Calculated properties

| crystal | space group | case | theory | remark | result |
|---|---|---|---|---|---|
| Si (elemental silicon) | Fd-3m | Zr substituting for Si at the 90° Shockley partial, Burgers vector 1/6⟨112⟩, line along ⟨110⟩, glide plane (111), core structure: glide set, with the single-period reconstruction, one defect per 15.4 Å of line | HSE06 on r2SCAN geometries | the same calculation in r2SCAN missed its lab check | defect–dislocation binding energy for q = 0, positive for attraction 2.05 eV |
| SiC (carborundum) | F-43m | N_C at the C core of the 30° Shockley partial dislocation, Burgers vector 1/6⟨112⟩, line along ⟨110⟩, glide plane (111), core structure: glide set, with its core atoms paired along the line, one defect per 12.3 Å of line | dielectric-dependent r2SCAN hybrid on r2SCAN geometries | the same calculation in r2SCAN missed its lab check in Si | defect–dislocation binding energy at midgap EF, q = 0 at the core and q = +1 in the bulk, positive for attraction 1.21 eV |